Simulation summary

Compound; Space group; Case; Theory; Density of states within about 0.4 eV of the Fermi level [states/eV per atom]
Hf₂ZnC; R3̄m; neutral missing Zn atom (v_Zn), 28-atom cell; DFT (r2SCAN); 0.387
Sc₆Ru₅Ge; Immm; neutral Ge antisite on the Ru site (Ge_Ru) (site 3 of 3), 24-atom cell; DFT-PBEsol; 0.430